## ScHf2Te4 (space group C2/m)
r2SCAN+rVV10 results
volume: 26.9 Å^3/atom

## mercury(II) bromide (space group Cmc2_1)
r2SCAN+rVV10 results
number of electrons in occupied 5d states per Hg atom: 9.9
barycentre of the filled part of the Hg 5d band referenced to the valence band edge E_v: -5.58 eV
number of electrons in occupied 4p states per Br atom: 5.5
barycentre of the filled part of the Br 4p band referenced to the valence band edge E_v: -1.51 eV

## AgInSn (space group Ima2)
DFT (r2SCAN) results
D(E_F): 0.40 per eV per atom

## Cu2CdSnSe2S2 (space group C2)
DFT (r2SCAN) results
average Bader charge of Cu: 0.49 e
average Bader charge of Cd: 0.86 e
average Bader charge of Sn: 1.36 e
average Bader charge of Se: -0.72 e
average Bader charge of S: -0.87 e

## PtSnTe4 (space group P2/m)
r2SCAN+rVV10 results
Pt 5d partial density of states at the Fermi level per eV per Pt atom: 0.17
Sn 5s partial density of states at the Fermi level per eV per Sn atom: 0.13
Sn 5p partial density of states at the Fermi level per eV per Sn atom: 0.050
Te 5s partial density of states at the Fermi level per eV per Te atom: 0.012
Te 5p partial density of states at the Fermi level per eV per Te atom: 0.24

## ZnNiMoO(PO4)2 (space group Pnma)
r2SCAN+U results
magnetic moment per atom: 0.00 μ_B/atom

## TiRhZn6 (space group P-6m2)
DFT (r2SCAN) results
C11: 179 GPa
C12: 118 GPa
C13: 83.0 GPa
C33: 233 GPa
C44: 60.9 GPa

## BaAg4Se3 (space group Cmcm)
DFT (r2SCAN) results
energy separation between the two highest valence bands: 0.18 eV

## ZrFe6Al6 (space group Immm)
DFT (r2SCAN) results
average Bader charge of Zr: 1.43 e
average Bader charge of Fe: -1.27 e
average Bader charge of Al: 1.03 e

## Sc8AsSe3S4 (space group R-3m)
DFT (r2SCAN) results
number of electrons in occupied 3d states per Sc atom: 2.0
occupied Sc 3d band centre relative to E_F: -3.40 eV
number of electrons in occupied 4s states per As atom: 1.6
occupied As 4s band centre relative to E_F: -11.74 eV
number of electrons in occupied 4p states per As atom: 4.1
occupied As 4p band centre relative to E_F: -3.44 eV

## Pt5Sb2 (space group Cmcm)
DFT (r2SCAN) results
Pt 5d partial density of states at the Fermi level per eV per Pt atom: 0.50
Sb 5s partial density of states at the Fermi level per eV per Sb atom: 0.11
Sb 5p partial density of states at the Fermi level per eV per Sb atom: 0.33

## CsTl2CeBr6 (space group P2_1/c)
r2SCAN+U results
average Bader charge of Cs: 0.87 e
average Bader charge of Tl: 0.71 e
average Bader charge of Ce: 2.00 e
average Bader charge of Br: -0.71 e

## Pd6SnBi (space group P4/mmm)
DFT (r2SCAN) results
enthalpy of formation: -0.36 eV/atom

## Lu2Cu2In (space group P4/mbm)
DFT (r2SCAN) results
remark: metallic, and in good metals electrons carry most of the heat
electronic heat conductivity λ_e at 300 K by the Wiedemann–Franz–Lorenz law: 25 W/m-K
B/G ratio: 2.03
longitudinal speed of sound: 3.78 km s⁻¹
transverse wave speed c_T: 2.06 km s⁻¹
average sound velocity: 2.30 km s⁻¹
θ_D: 254 K
minimum lattice thermal conductivity: 0.60 W/m-K

## Re2Co21B6 (space group Fm-3m)
DFT (r2SCAN) results
N(E_F) with SOC: 0.94 per eV per atom

## CsAgSiAs2 (space group Cmme)
r2SCAN with spin–orbit coupling results
magnitude of the valence-band spin splitting: 0.00 meV
valence-band spin-splitting strength α_v: 0.00 eV Å
CB spin splitting: 0.00 meV
conduction-band spin-splitting coefficient α: 0.00 eV Å